First-principles data

compound	system	theory	remark	hole conductivity effective mass [m0]	ħω_p [eV]
Sn-doped GaAs (F-43m, 6.9×10²⁰ cm⁻³, 3.12% of As sites substituted)	neutral dopants on a regular lattice, r2SCAN cell of the dopant-free crystal, SOC off	LAK on r²SCAN geometries	the same calculation in HSE06 missed its lab check; the mass is rough, as the band is strongly mixed	0.422	1.50
As-doped ZnSe (F-43m, 6.25% of Se sites substituted, 1.4×10²¹ cm⁻³)	neutral dopants on a regular lattice, r2SCAN cell of the dopant-free crystal, SOC off	LAK on r²SCAN geometries	the same calculation in HSE06 missed its lab check; the mass is rough, as the band is strongly mixed	0.730	1.61